Computed values

When gaseous Cr(acac)3 (name: tris(acetylacetonato)chromium) is calculated with G0W0@ωB97X-D3(BJ)//ωB97X-D3(BJ) (remark: not checked against measurements), the binding energy of occupied level 13 (counted from the highest, with levels of like energy grouped) is 12.4 eV, the binding energy of occupied level 14 (counted from the highest, with levels of like energy grouped) is 12.7 eV, the binding energy of occupied level 15 (counted from the highest, with levels of like energy grouped) is 12.8 eV, the binding energy of occupied level 16 (counted from the highest, with levels of like energy grouped) is 12.8 eV, the binding energy of occupied level 17 (counted from the highest, with levels of like energy grouped) is 13.4 eV and the binding energy of occupied level 18 (counted from the highest, with levels of like energy grouped) is 13.6 eV.
When an O atom (bonded to 4 Zn; 3.41 Å from the defect) at an O vacancy (charge 0; the missing O was bonded to 2 In and 1 Zn; nearest metals In at 1.7 Å, In at 2.2 Å, Zn at 2.4 Å, In at 3.0 Å and In at 3.1 Å) in amorphous In-Ga-Zn oxide (In:Ga:Zn = 2:1:3) is calculated with r2SCAN (remark: such values missed their lab check; a learned potential made the glass), the quadrupole coupling C_Q of ¹⁷O is -2.10 MHz and the field-gradient asymmetry η is 0.71.
When Ge on the Ni site in Al$_{3}$Ni$_{2}$ [P$\bar{3}$m1] (chemical-potential range limited by precipitation of the pure elements or by vacancies forming spontaneously, without other compounds as competing phases) is calculated with PBEsol on r²SCAN geometries (remark: not checked against measurements), the solution energy (Ni-rich, Ge from bulk Ge) is 1.94 eV and the solution energy (Al-rich, Ge from bulk Ge) is 0.38 eV.
When an O atom (bonded to 1 In and 3 Zn at 1.95 to 2.11 Å) in amorphous indium-zinc oxide (1:5 In:Zn) (defect-free, melt-quenched sample 6) is calculated with HSE06 on r²SCAN geometries (remark: such values missed their lab check; a learned potential made the glass), the quadrupole coupling C_Q of ¹⁷O is -2.87 MHz.